| Crystal | Symmetry | Case | Functional | Result |
|---|---|---|---|---|
| rhombohedral Mg2MnCr3S8 (magnesium manganese chromium sulfide) | R-3m, #166 | - | r²SCAN | Drude plasma energy ħΩ_p 1.30 eV; RMS Fermi velocity 2.38 ×10⁵ m/s; product of electrical resistivity ρ and carrier mean free path λ 79.0 ×10⁻¹⁶ Ω m²; lowest Drude plasma frequency 1.13 eV; highest plasma frequency ωp in any direction 1.57 eV; product of bulk resistivity and mean free path (ρ0λ) along the optimal axis 57.4 ×10⁻¹⁶ Ω m² |
| triclinic CsLi2OsBr8 (cesium lithium osmium bromide) | P-1, #2 | - | r2SCAN+rVV10 | energy separation to the next valence band of the same spin 0.00 eV |
| tetragonal PuCl4F | I4/m, #87 | - | r2SCAN+rVV10 | formation energy relative to the convex hull 121 meV per atom; atomization energy per atom 3.71 eV atom⁻¹; ρ_calc 4.20 g/cm³; E_form (SOC) -2.120 eV atom⁻¹ |
| ThCoGeN | P4/nmm | - | r²SCAN | net magnetic moment μ 0.00 μ_B/atom |
| hexagonal Sc4BiP3 (scandium bismuth phosphide) | P6_3/mmc, #194 | - | r²SCAN | calculated energy gap 0.00 eV |
| rhombohedral La2(SeO4)3 (lanthanum selenate) | R-3c, #167 | - | r²SCAN | effective mass of electrons 2.00 mₑ |
| Y3CoCu | C2/m | - | r²SCAN | calculated energy gap 0.00 eV |
| tetragonal MgCo2Ga2 intermetallic | P4/mbm, #127 | - | r²SCAN | Im ε_inter at ħω = 3 eV 15; Im ε_inter at ħω = 5 eV 14 |
| triclinic Yb2CoOsO6 (ytterbium cobalt osmium oxide) | P-1, #2 | - | r2SCAN+U | ⟨V_Bader⟩(Yb) 13.3 Å3; ⟨V_Bader⟩(Co) 8.7 Å3; ⟨V_Bader⟩(Os) 10.7 Å3; ⟨V_Bader⟩(O) 11.8 Å3 |
| Ti2V4Au3C3 | C2/c | - | r²SCAN | mean Bader charge on titanium atoms 1.60 e; mean Bader charge on vanadium atoms 1.33 e; mean Bader charge on gold atoms -0.95 e; mean Bader charge on carbon atoms -1.89 e |
| rhombohedral ordered KGa0.5Al0.5F3 | R-3, #148 | - | r²SCAN | density of states effective mass for electrons 1.6 mₑ; effective DOS Nc (T = 300 K) 5.3e+19 cm⁻³; CB1–CB2 separation 1.15 eV; mh 6.1 mₑ; hole DOS effective mass 18 mₑ; effective density of states in the valence band at room temperature 1.9e+21 cm⁻³ |
| rhombohedral La3Rh7Ir2 intermetallic | R-3m, #166 | - | r²SCAN | 5d orbital population per La atom (occupied states) 2.2; La 5d-band center vs. EF (occupied states) -2.52 eV; 4f orbital population per La atom (occupied states) 0.2; La 4f-band center vs. EF (occupied states) -1.68 eV; 4d orbital population per Rh atom (occupied states) 8.2; Rh 4d-band center vs. EF (occupied states) -2.46 eV |
| monoclinic Mg2Nb2VO8 (magnesium niobium vanadium oxide) | C2/c, #15 | - | r2SCAN+U | B/G ratio 2.24; vl 7.15 km s⁻¹; transverse acoustic velocity 3.78 km s⁻¹; average elastic wave velocity vm 4.23 km s⁻¹; θD 563 K; κ_min 1.6 W/m·K |
| monoclinic Cs2Rb2PtO4 (cesium rubidium platinum oxide) | C2/m, #12 | - | r²SCAN | dNN(Pt–O) 1.94 angstrom; dNN(Rb–O) 2.76 angstrom; dNN(Cs–O) 2.99 angstrom |
| rhombohedral Pu2Br4F | R-3m, #166 | - | r2SCAN+U | ρλ along the worst axis 141 ×10⁻¹⁶ Ω m²; transport spin polarization 100 % |
| Ba4SrU3O12 | C2 | - | r2SCAN+U | 2p orbital population per O atom (occupied states) 4.9; occupied O 2p band center relative to the valence band maximum -4.37 eV |
| C5H3N3OS | C2/c | - | r2SCAN+rVV10 | energy offset between the first and second valence bands 0.09 eV |
| orthorhombic Sc8IrIn2 intermetallic | Immm, #71 | - | r²SCAN | ρλ along the worst axis 52.9 ×10⁻¹⁶ Ω m²; transport spin polarization 20 % |
| tetragonal MgCuIn2 intermetallic | P4mm, #99 | - | r²SCAN | calculated energy gap 0.00 eV |
| trigonal RbLiPdCl6 (rubidium lithium palladium chloride) | P312, #149 | - | r2SCAN+rVV10 | mean Bader charge on rubidium atoms 0.89 e; mean Bader charge on lithium atoms 0.91 e; mean Bader charge on palladium atoms 1.07 e; mean Bader charge on chlorine atoms -0.48 e |
| orthorhombic BeThN2 (beryllium thorium nitride) | Cmcm, #63 | - | r²SCAN | dNN(Be–N) 1.65 angstrom; dNN(Th–N) 2.46 angstrom |
| tetragonal BaIrSn3 intermetallic | I4mm, #107 | 193Ir Mössbauer spectroscopy | r²SCAN | Ir isomer shift δ (vs. Ir metal) -0.42 mm/s |
| MnSc3Hf3N8 | R-3m | - | r²SCAN | Fermi-level DOS including spin-orbit effects 0.11 per eV per atom; cohesive energy with SOC 6.56 eV atom⁻¹ |
| hexagonal LaHTe | P-6m2, #187 | - | r²SCAN | V/N 23.1 Å³ per atom |